DFT results

DFT-PBEsol gives Mn2Cu3 (I4/mmm) (-0.5% uniaxial strain along [100]) a density of electronic states g(E) within roughly 0.2 eV on either side of the Fermi level of 0.629 states/eV per atom, a spin polarization around the Fermi energy of -42.08 %, a max. atomic spin moment ms of 3.452 μB, a strain energy of 0.004 meV/atom and a uniaxial stress σ (positive in tension) of 0.014 GPa.
DFT-r2SCAN gives TaWCrC (P-3m1) (-1.2% uniaxial strain along [0001]) a density of electronic states g(E) within roughly 0.2 eV on either side of the Fermi level of 0.710 states/eV per atom.